Simulation summary

Crystal, Symmetry, System, Theory, K0 [GPa]
ScNiSb, F-43m, on the lattice of LuNiSb, PET-OMat-S (machine-learned potential), 75